Within DFT (PBEsol), gallium(III) nitride (GaN) (space group Fm-3m, no. 225) (in the AlN lattice) is found to have an incompressibility of 400 GPa. Experimentally, GaN (rock salt, Fm-3m) has a bulk modulus of 208 GPa (high-pressure phase, bulk sample, high-pressure X-ray diffraction).
HfMn2Si2 (space group Pbcm, no. 57) was studied in DFT (PBE), where its maximum local spin moment equals 1.930 μ_B.
Within DFT (PBEsol), NbO5Ta (space group P2_1/m, no. 11) (uniaxial [010] strain of -3.6%, laterally clamped) is found to have a σ_uniaxial (tensile > 0) of -13.22 GPa.
B2Fe3Ni (space group Fmm2, no. 42) was studied in r2SCAN meta-GGA, where its magnetic moment per atom equals 1.16 μB per atom.
Cd6S5Se (space group P3m1, no. 156) was studied in DFT-LDA, where its hole eff. mass (directional harmonic avg.) equals 0.285 m_e, its Voigt–Reuss–Hill shear modulus equals 18.11 GPa, its VRH Young's modulus equals 49.80 GPa, its second-order elastic constant C11 equals 92.39 GPa and its second-order elastic constant C12 equals 57.17 GPa.
CNTaW (space group P4/mmm, no. 123) was studied in PET-OMat-S (machine-learned potential) (remark: without LO-TO splitting), where its ω_max(Γ) equals 555 cm^-1.
tantalum monoarsenide (TaAs) (space group I4_1md, no. 109) (biaxially strained by -2.25% in the (001) plane) was studied in r2SCAN meta-GGA (remark: doubtful), where its strain energy per atom equals 19.78 meV per atom.
Within LAK, InB7N4P4 (space group Pmm2) is found to have a calculated energy band gap of 0.28 eV.
Within revPBE+D3(BJ), B4 zinc(II) oxide (ε_[0001] = +1%, uniaxial) is found to have a strain energy per atom of 0.455 meV per atom and a σ_uniaxial (tensile > 0) of 1.560 GPa.
Within DFT (PBEsol), Co3Ru2W (space group P3m1, no. 156) is found to have a theoretical density of 12.58 g/cm3, an average nearest-neighbor distance of 2.500 Å, a lattice constant a of 2.650 Å, a c of 12.21 Å and a mean W-site bond distance (CN = 12) of 2.651 Å.
Within DFT (PBE), AgCo2Ni (space group Pmm2, no. 25) is found to have a theoretical density of 9.279 g/cm3, an average nearest-neighbor distance of 2.514 Å, a lattice constant a of 2.616 Å, a b of 4.270 Å, a c of 4.557 Å and a mean Ag-site bond distance (CN = 12) of 2.642 Å.
ordered Sn0.5Ge0.5N (space group Ima2, no. 46) (biaxially strained by +1.5% in the (010) plane) was studied in DFT (PBE), where its electron band mass equals 0.28 m_e.
CdH2Li (space group P4/mmm, no. 123) (at 10 GPa) was studied in MS2, where its D(E) averaged from about 0.2 eV below to about 0.2 eV above E_F equals 0.148 states/eV per atom.
HfPtSe4 (space group P2/m) was studied in rev-vdW-DF2, where its lattice constant a equals 6.022 Å, its b equals 3.755 Å, its c equals 6.149 Å, its theoretical density equals 8.238 g/cm3, its average nearest-neighbor distance equals 2.584 Å and its cell angle beta (conventional cell) equals 91.94 degrees.
Within DFT (PBEsol), ordered Cd0.4Zn0.6S0.6Se0.4 (space group R3m, no. 160) (in the Mg2Zn3S3Se2 lattice) is found to have an average nearest-neighbor distance of 2.373 Å and a mean Cd-site bond distance (CN = 4) of 2.523 Å.
Y2InN3 (space group P-3m1) was studied in TPSS, where its electron band mass equals 0.41 m_e.